Computed values

1. ZrNb2Mo (P4/mmm), (110) surface plane, 9.1 Å film: MACE-MPA-0 (machine-learned potential) surface energy σ 1.98 J/m^2
2. Lu4Te3S4 (C2/m): r2SCAN meta-GGA median ħω of optical transitions 4.779 eV
3. ScGaAl2O6 (P-3m1), Cl_O center (next to 1 Al and 3 Ga), 4.17% Cl: revTPSS calculated largest gap near EF 3.137 eV, calculated energy of the lowest unoccupied state relative to the highest occupied state 0.000 eV
4. MgMnAu2 (P4/mmm), Re substituting for Mn, 1 in 8: DFT (PBEsol) (remark: doubtful) length of lattice vector a 3.064 Å, c-axis length 6.991 Å, mean distance between the dopant and its 8 nearest neighbours 2.784 Å, ΔV_atom/V_atom -0.538 %
5. HfCo4As2 (P4_2/mnm): r2SCAN meta-GGA (remark: doubtful) volume 13.2 Å³ per atom
6. Hf5Ru6Sn (Immm), (001) surface plane, 13.6 Å film: r2SCAN meta-GGA average nearest-neighbor distance ⟨dNN⟩ 2.721 Å, film thickness measured between the outermost atomic centers 11.50 Å, minimum nearest-neighbour distance 2.630 Å
7. Mg2Zn3Se2Te3 (R3m), (11-20) surface plane, 6.4 Å film: r2SCAN+D3(BJ)-ATM (remark: doubtful: it includes the strain energy of another functional's geometry) surface energy σ 0.46 J/m^2
8. AlSiP3 (Pnma), (100) surface plane, 5.9 Å film: HSE06 hybrid DFT (remark: doubtful: the cells may differ in a second way, such as a distortion that only some of them made, so their differences needn't come from the stated change) surface energy σ 0.54 J/m^2
9. Ca2AsI (R-3m), (11-20) surface plane, 6.5 Å film: HSE06 hybrid DFT calculated bandgap energy 1.32 eV
10. B4P2AsSb (Pmm2), V_B (q = 0) center (next to 2 As and 2 P), 32-atom cell: HSE06 hybrid DFT calculated energy of the lowest unoccupied state relative to the highest occupied state 0.000 eV
11. CsO3Cl (R3m), (11-20) surface, 12.7 Å film: HSE06@PBE calculated bandgap energy 6.61 eV
12. Cd5ZnS4Se2 (Pmm2): HSE06 hybrid DFT calculated largest gap near EF 1.879 eV, calculated energy of the lowest unoccupied state relative to the highest occupied state 1.879 eV